Simulation summary

## orthorhombic ZnBeS₂ (space group Pmc2₁)
DFT-r2SCAN results
remark: signs depend on the cell's orientation
piezoelectric charge coefficient d15: -0.6 pC/N
piezoelectric charge coefficient d24: -0.9 pC/N
piezoelectric charge coefficient d31: -0.3 pC/N
piezoelectric charge coefficient d32: -0.3 pC/N
piezoelectric charge coefficient d33: 0.1 pC/N

## Zn3BeTe4 (space group P-43m)
r2SCAN+rVV10 and r2SCAN results
remark: signs depend on the cell's orientation
piezoelectric charge coefficient d14: -2.1 pC/N

## cubic La₃Cu₃Bi₄ (space group I-43d)
r2SCAN+rVV10 and r2SCAN results
remark: signs depend on the cell's orientation
piezoelectric charge coefficient d14: -7.3 pC/N

## tetragonal Sr₂Ag₂TeSF₂ (space group P4mm)
DFT-r2SCAN results
remark: signs depend on the cell's orientation
piezoelectric charge coefficient d15: 1.6 pC/N
piezoelectric charge coefficient d31: -0.2 pC/N
piezoelectric charge coefficient d33: 0.9 pC/N

## Pb3Zr2TiO9 (space group Cm)
DFT-r2SCAN results
remark: signs depend on the cell's orientation
piezoelectric charge coefficient d11: 33.1 pC/N
piezoelectric charge coefficient d12: 7.8 pC/N
piezoelectric charge coefficient d13: -24.8 pC/N
piezoelectric charge coefficient d15: 13.7 pC/N
piezoelectric charge coefficient d24: -57.8 pC/N
piezoelectric charge coefficient d26: 213 pC/N

## YBi2NiO6 (space group R3)
r2SCAN+U and HSE06 results
remark: signs depend on the cell's orientation
piezoelectric charge coefficient d11: -23.8 pC/N
piezoelectric charge coefficient d14: -22.3 pC/N
piezoelectric charge coefficient d15: -13.0 pC/N
piezoelectric charge coefficient d22: -12.1 pC/N
piezoelectric charge coefficient d31: -6.5 pC/N
piezoelectric charge coefficient d33: 6.7 pC/N

## monoclinic Ca₆Ni₅O₁₅ (space group P2₁)
r2SCAN+U and HSE06 results
remark: signs depend on the cell's orientation
piezoelectric charge coefficient d34: -0.9 pC/N
piezoelectric charge coefficient d36: 0.1 pC/N

## monoclinic Ag₂ZnIn₂S₅ (space group Cm)
DFT-r2SCAN results
remark: signs depend on the cell's orientation
piezoelectric charge coefficient d11: 3.5 pC/N
piezoelectric charge coefficient d12: -0.6 pC/N
piezoelectric charge coefficient d13: -2.6 pC/N
piezoelectric charge coefficient d15: -9.9 pC/N
piezoelectric charge coefficient d24: 9.2 pC/N
piezoelectric charge coefficient d26: 0.1 pC/N

## hexagonal KCoP₃O₉ (space group P-6c2)
r2SCAN+U and HSE06 results
remark: signs depend on the cell's orientation
piezoelectric charge coefficient d22: -0.6 pC/N

## tetragonal MnHfSnO₆ (space group P4₂nm)
r2SCAN+U and HSE06 results
remark: signs depend on the cell's orientation
piezoelectric charge coefficient d15: 0.4 pC/N
piezoelectric charge coefficient d31: 0.4 pC/N
piezoelectric charge coefficient d33: -0.6 pC/N

## hexagonal Ho₃CuSiS₇ (space group P6₃)
DFT-r2SCAN results
remark: signs depend on the cell's orientation
piezoelectric charge coefficient d14: -2.0 pC/N
piezoelectric charge coefficient d15: -7.3 pC/N
piezoelectric charge coefficient d31: -13.7 pC/N
piezoelectric charge coefficient d33: 36.3 pC/N

## monoclinic Ag₂CdSiSe₂S₂ (space group C2)
DFT-r2SCAN results
remark: signs depend on the cell's orientation
piezoelectric charge coefficient d34: -9.1 pC/N
piezoelectric charge coefficient d36: -11.5 pC/N

## Cu2In2TeS3 (space group C2)
DFT-r2SCAN results
remark: signs depend on the cell's orientation
piezoelectric charge coefficient d34: -2.5 pC/N
piezoelectric charge coefficient d36: -1.6 pC/N

## Li2ZnGeO4 (space group Pc)
DFT-r2SCAN results
remark: signs depend on the cell's orientation
piezoelectric charge coefficient d11: -8.6 pC/N
piezoelectric charge coefficient d12: 3.3 pC/N
piezoelectric charge coefficient d13: 4.8 pC/N
piezoelectric charge coefficient d15: 0.8 pC/N
piezoelectric charge coefficient d24: -1.1 pC/N
piezoelectric charge coefficient d26: 8.1 pC/N

## triclinic Zr₁₅VO₃₂ (space group P1)
r2SCAN+U and HSE06 results
remark: signs depend on the cell's orientation
piezoelectric charge coefficient d21: 0.4 pC/N
piezoelectric charge coefficient d22: -0.5 pC/N
piezoelectric charge coefficient d23: -0.8 pC/N
piezoelectric charge coefficient d24: -1.2 pC/N
piezoelectric charge coefficient d25: -2.2 pC/N
piezoelectric charge coefficient d26: 0.1 pC/N

## monoclinic BaS₃O₉ (space group P2₁)
DFT-r2SCAN results
remark: signs depend on the cell's orientation
piezoelectric charge coefficient d34: 12.4 pC/N
piezoelectric charge coefficient d36: -6.8 pC/N